[PBE0-D3(BJ)/SMD//B3LYP-D4] aqueous cleavage of the Si-Sb bond of SiF3-SbH2 (a cluster model of antimony-doped silicon) by HF, 3 further explicit waters, etchant at 1 mol/L, an alternative to the lowest path found, associative path (remark: this method missed its lab check): Gibbs energy barrier at 25 °C (largest rise from the reactants or any minimum reached first) = 69.0 kJ/mol
[r2SCAN] InAlP₂ [P4̄m2], chromium on the aluminum site (CrAl): unpaired electrons (charge +1) = 2, unpaired electrons (charge 0) = 3, unpaired electrons (charge -1) = 4, unpaired electrons (charge -2) = 5, local moment on the Cr atom (charge +1, in its PAW sphere) = 2.32 μB, local moment on the Cr atom (charge 0, in its PAW sphere) = 2.78 μB
[r²SCAN+rVV10] (EtCp)2Ru adsorbed on clean Pd(111), coverage 0.95 per nm², intact (remark: this method missed its lab check; partly dissociated, with a bond stretched by over 18%): adsorption energy (negative if bound) = -1.98 eV
[PBE0-D3(BJ) on r²SCAN+rVV10 geometries] a-HfSiO₄, reaction Hf-O + H2S → Hf-SH + H-O of one molecule with one Hf-O bond, at one 2.02 Å bond picked as typical, with the attacked Hf bonded to 6 O, and the leaving O to 3 Hf at angles of 113° and 147° to the bond (remark: the same calculation in r2SCAN+rVV10 missed its lab check on reaction energies; a learned potential made the glass; other bonds change too; the search is unsure in glasses with a metal; the attacked bond doesn't fully break; includes a lasting rearrangement of the glass): reaction energy (from the free gas and the empty glass, negative if favourable) = 0.50 eV